Calculated properties

CCSD(T)//ωB97X-D3(BJ) run on the gas-phase dissociative ionization e⁻ + BBr3(py) → BBr3⁺ + pyridine + 2 e⁻, py: pyridine (remark: not checked against measurements) finished: thermochemical threshold energy at 0 K = 11.76 eV
r²SCAN-D4//ωB97X-D3(BJ) run on gas-phase ion-pair formation e⁻ + CoCp(C4H6) → CoCp⁻ + 1,3-C4H6⁺ + e⁻, ligand: butadiene (remark: not checked against measurements; the double hybrid and the other functionals disagree; a structure keeps a stray imaginary mode) finished: thermochemical threshold energy at 0 K = 10.76 eV
r²SCAN-D4//ωB97X-D3(BJ) run on fragmentation of the vapor-phase THF complex NbCl5(C4H8O) on electron capture into a NbCl5⁻ ion and a THF molecule, thf: tetrahydrofuran (remark: not checked against measurements) finished: thermochemical threshold energy at 0 K = -2.02 eV
ωB97M-V//ωB97X-D3(BJ) run on gas-phase dissociative electron attachment e⁻ + Co(CO)2(NO)(thf) → Co(CO)(NO)(thf)⁻ (as loosely held pieces) + CO, thf: tetrahydrofuran (remark: not checked against measurements; spin-contaminated) finished: thermochemical threshold energy at 0 K = 0.15 eV
CCSD(T)//ωB97X-D3(BJ) run on electron-attachment-induced NH3 loss from gas-phase GeF4(NH3) giving GeF4⁻ (remark: not checked against measurements) finished: thermochemical threshold energy at 0 K = -0.56 eV
CCSD(T)//ωB97X-D3(BJ) run on gas-phase dissociative ionization e⁻ + CuCl(C2Me2) → CuCl + MeC≡CMe⁺ + 2 e⁻, C2Me2: 2-butyne (remark: not checked against measurements) finished: thermochemical threshold energy at 0 K = 11.47 eV
PBE0-D3(BJ)//ωB97X-D3(BJ) run on gas-phase ion-pair formation e⁻ + Y(NH2)(OEt)2 → Y(OEt)2⁺ + NH2⁻ + e⁻ (remark: not checked against measurements) finished: thermochemical threshold energy at 0 K = 8.71 eV
r²SCAN-D4//ωB97X-D3(BJ) run on the gas-phase dissociative electron attachment e⁻ + CoCp(vtms) → Co(vtms) + Cp⁻, vtms: vinyltrimethylsilane (remark: not checked against measurements; a ground state's spin is unsure) finished: thermochemical threshold energy at 0 K = 2.31 eV